Simulation summary

Y/W-codoped Hf$_{0.5}$Zr$_{0.5}$O$_2$ in the antipolar Pbca phase, 12.5 cation% Y and 6.25 cation% W, stress-free, Hf$_{13}$Zr$_{13}$Y$_4$W$_2$O$_{64}$ SQS supercell, one configuration by r2SCAN+rVV10 => effective coordination number of yttrium 6.8, mean bond distance of Y to its bonded neighbours 2.266 Å, effective coordination number of hafnium 6.7, mean bond distance of Hf to its bonded neighbours 2.135 Å, effective coordination number of zirconium 6.7, mean bond distance of Zr to its bonded neighbours 2.145 Å